Computed values

At the r²SCAN molecular dynamics level, the recoil ejection of SiCl from the surface of Cl-substituted H:Si(100)-(2×1) (3.4 Cl/nm² replacing H, originally one H per dimer atom) (kick along the outward normal to the group SiCl as a whole, which has 3 Si-Si bonds to the surface and whose Si lies 1.96 Å below the highest atom, 1.18 nm² cell at 0 K, one trajectory after a recoil of 10.13 eV) shows a SiCl displacement along the outward normal at t = 9.46 fs of 0.52 Å, a SiCl displacement along the outward normal at t = 19.61 fs of 1.02 Å, a SiCl displacement along the outward normal at t = 32.69 fs of 1.56 Å, a SiCl displacement along the outward normal at t = 47.8 fs of 2.06 Å, a SiCl displacement along the outward normal at t = 65.4 fs of 2.55 Å and a SiCl displacement along the outward normal at t = 85.2 fs of 3.02 Å.